First-principles data

Compound & Symmetry & Case & Method & Remark & Classical (001) in-plane migration barrier (no ZPE) [eV] & E$_{m}$ in the (001) plane (incl. r2SCAN ZPE) [eV] \\
\hline
Ta$_{2}$N & P$\bar{3}$1m & diffusion of interstitial P, in its equilibrium configuration P kicks out a host N atom and occupies its site & PBEsol on rescaled r²SCAN geometries & not checked against measurements; the lowest interstitial has a host atom off its site, which may take a high barrier to reach; in the undisturbed crystal it would dissolve less, bind to vacancies more strongly and perhaps move faster; reaching this path from the most stable site may cost more & 2.62 & 2.58 \\